Computed values

1. ScCoTiSi2 (C2/m), neutral Ti-on-Si antisite (3-fold site), 30-atom cell: vdW-DF3-opt2 near-Fermi-level density of states (DOS, window half-width ≈ 0.4 eV) 0.720 states/eV per atom
2. rubidium antimonide (RbSb) (P2_12_12_1, no. 19), (001) surface, 12.7-Å-thick slab: r2SCAN surface energy σ 0.2 J/m2
3. S1 Sb2 Se1 Te1 (C2/m, no. 12): LDA enthalpy of formation -0.2 eV/atom
4. ruthenium germanide (Ru3Ge7) (Im-3m, no. 229), neutral Ge monovacancy (V_Ge) (4-fold site), 40-atom simulation cell: SCAN near-Fermi-level density of states (DOS, window half-width ≈ 0.4 eV) 0.457 states/eV per atom
5. chalcopyrite-type ZnSnSb2, Cu substituting for Sn (Cu_Sn), on 1 of 8 sublattice sites: HSE06 calculated largest Eg near the Fermi energy 0.339 eV, calculated electronic gap between occupied and empty levels 0.000 eV; vs measured: undoped ZnSnSb2 (chalcopyrite, I-42d): band gap = 0.4 eV
6. (110)-oriented intermetallic CaMgY2 surface (P4/mmm, no. 123), 5.3-Å-thick slab: r2SCAN average nearest-neighbour interatomic distance 3.378 Å, extent of the slab's atomic coordinates along the surface normal 3.662 Å, minimum atomic pair distance r_min 3.272 Å
7. (100)-oriented intermetallic Sc4Ru3Fe surface (I4/mmm, no. 139), 11.2-Å-thick slab: PBEsol near-Fermi-level density of states (DOS, window half-width ≈ 0.2 eV) 1.104 states/eV per atom, max. atomic spin moment ms 2.397 Bohr magnetons
8. cesium beryllium bromide (CsBeBr3) (C2/m, no. 12), neutral Cs monovacancy (V_Cs), 40-atom supercell, referenced to the pure elements: r²SCAN+SOC (remark: doubtful: it includes the strain energy of another functional's geometry) formation energy E_f 5.5 eV
9. intermetallic BaAuNiSn2, (100)-oriented slab, about 9 Å thick, orientation given in the ordered crystal's axes, with indium in place of the outermost tin: r2SCAN work function φ 3.4 eV
10. intermetallic CePd2Al3 (P6/mmm, no. 191), Si substituting for Al (Si_Al), 16.7% Si-doped: r2SCAN near-Fermi-level density of states (DOS, window half-width ≈ 0.4 eV) 0.856 states/eV per atom, spin polarization near EF 53.53 %, cell spin magnetic moment 1.556 Bohr magnetons, max. atomic spin moment ms 0.723 Bohr magnetons
11. ordered Mg0.4Cd0.4Hg0.2Te (C2, no. 5), neutral Hg antisite on the Cd site (Hg_Cd), 30-atom simulation cell: DD-r²SCANH calculated largest Eg near the Fermi energy 2.148 eV, calculated electronic gap between occupied and empty levels 2.148 eV
12. calcium ruthenium phosphide (CaRuP) (P4/nmm, no. 129): r2SCAN unit-cell edge length a 4.062 Å, c 6.750 Å, mass density 5.133 g/cm^3, average nearest-neighbour interatomic distance 2.589 Å, minimum atomic pair distance r_min 2.370 Å
13. (100)-oriented Mg1 Pb2 S1 Se2 surface (Imm2, no. 44), 4.1-Å-thick slab: LDA calculated VBM–CBM gap 1.8 eV
14. InAlSe2 (P-1), (110) surface, 14.1 Å film: r2SCAN valence band maximum below the vacuum level 5.1 eV
15. Fe2RuB3 (R32): PET-OMat-S (machine-learned potential) mean atomic volume 9 Å³ per atom
16. Ge1 Sb2 Te4 (R3m, no. 160), Ru substituting for Sb (Ru_Sb) (site 2 of 2), on 1 of 8 sublattice sites: r²SCAN+rVV10 unit-cell edge length a 4.187 Å, c 42.19 Å, average distance from the impurity site to the 6 nearest atoms 2.718 Å, ΔV/V (per-atom volumes) -3.260 %